[r2SCAN+rVV10] dried amorphous SiO2, with strained, exposed Si and 1.4 free OH per nm², surface Si atom (bonded to 4 O, and to O of the adsorbate; 1.5 Å below the adsorbate-free surface's top heavy atom) beside intact adsorbed BuOH, coverage 0.69 per nm² (remark: one small patch, and a learned potential made the glass; the surface is metastable, as it has a lower form): minimum Si–O bond length = 1.68 Å, longest Si-O bond distance = 1.76 Å, surface–adsorbate Si–O bond length = 1.82 Å
[DFT-r2SCAN] low-density a-InGaZnO₄ (ρ = 5.53 g/cm³), 11 O atoms (those within 4 Å of the defect) at an O vacancy (charge 0; the missing O was bonded to 1 In, 1 Ga and 1 Zn; nearest metals Zn at 1.4 Å, Ga at 1.7 Å, In at 1.9 Å, Zn at 2.8 Å and Zn at 3.4 Å) (remark: not checked against measurements; a learned potential made the glass): mean initial-state ΔEB(O 1s) relative to the same atoms with no defect = 0.04 eV
[r2SCAN+rVV10] clean Ru(0001) surface, tetraisopropoxohafnium adsorbed on a full inhibitor layer of butanethiol (bound by BuSH → C4H9S* + ½ H2; 5.7 per nm²), less one molecule per cell,, cell footprint 1.57 nm²: minimum H(molecule)–Ru(surface) distance = 2.90 Å, z(Hf, precursor) − z(top heavy atom, undisturbed layer) = 1.0 Å, net Bader charge of the adsorbed molecule = -0.01 e
[r2SCAN+rVV10] (2×1) reconstruction of clean Si(001), band of the rock of BH2 bonded to two Ge (one mode per cell) at the reacting site after the step BH3(g) → BH2* + H* (at the two atoms of one dimer (bare Ge and bare Ge)), cell covering 2.4 square nanometres (remark: not checked against measurements; this method's intensities are noisy on Si and Ge, and weak ones by twofold or more; the product may have lower forms): infrared band strength per cell for out-of-plane polarisation = 0.1 km/mol